DFT results

an O vacancy near the interface of amorphous Al2O3 on bixbyite In2O3(001), 5.1 Å into the amorphous Al2O3 from interface 2, at a site bonded to 3 Al | HISS (remark: one site in one model; one charge is only metastable; a nearby site is lower; a lower state of another sort isn't counted; the defect moves or rebonds away from this site; a lower structure may be missing; the same calculation in HSE06 missed its lab check) | +2/+1 ionization level above the VBM of bixbyite In2O3: 5.21 eV | +2/0 ionization level above the VBM of bixbyite In2O3: 4.83 eV